Computed values

CaAuSb (P6₃mc, hexagonal) (-2.4% strain applied along the [11̄00] axis) was studied in r2SCAN (remark: doubtful: two programs disagree under PBEsol), where its maximum distance from Au to its first-shell neighbors equals 3.441 Å.
η-AuSn₄ (Ccce, orthorhombic) (+1.5% strain applied along the [100] axis) was studied in r2SCAN, where its maximum distance from Au to its first-shell neighbors equals 2.902 Å and its mean transverse normal strain equals -0.551 %.
Within r2SCAN, CsKAuP (P2₁/m, monoclinic) (under 4 GPa) is found to have a maximum distance from Au to its first-shell neighbors of 2.393 Å and a dilatation ΔV/V of -12.52 %.
Within r2SCAN+D3(BJ), ZrAuCl₆ (P1̄, triclinic) ((010) plane strained biaxially by -1%) is found to have a maximum distance from Au to its first-shell neighbors of 2.439 Å and an εzz (z normal to the (010) plane) of 0.836 %.
Within HSE06, BaAu₂P₄ (Fddd, orthorhombic) ((010) plane strained biaxially by +2%) is found to have a maximum distance from Au to its first-shell neighbors of 2.371 Å and an εzz (z normal to the (010) plane) of -2.393 %.
InAuI₂ (C2/m, monoclinic) (-1% strain applied along the [100] axis) was studied in r2SCAN, where its maximum distance from Au to its first-shell neighbors equals 2.934 Å.
ε-Au₃In (-1% strain applied along the [001] axis) was studied in r2SCAN (remark: doubtful: two programs disagree under PBEsol), where its maximum distance from Au to its first-shell neighbors equals 3.041 Å.
Within HSE06+D3, AuBr₃ (gold tribromide) (P1̄, triclinic) (under 3 GPa) is found to have a maximum distance from Au to its first-shell neighbors of 2.474 Å and a dilatation ΔV/V of -18.04 %.